Computed values

Compound & Symmetry & Theory & Result \\
\hline
tetragonal YAl$_{11}$ & #141 & DFT (r2SCAN) & computed VBM–CBM gap 0.0 eV \\
orthorhombic Ir$_{6}$ZnGa$_{5}$ & #65 & DFT (r2SCAN) & ε$_{2}$ at 0.5 eV excluding the intraband (Drude) term 12; ε$_{2}$ at 0.75 eV excluding the intraband (Drude) term 16; ε$_{2}$ at 1 eV excluding the intraband (Drude) term 23; ε$_{2}$ at 1.25 eV excluding the intraband (Drude) term 23; ε$_{2}$ at 1.5 eV excluding the intraband (Drude) term 20; ε$_{2}$ at 2 eV excluding the intraband (Drude) term 17 \\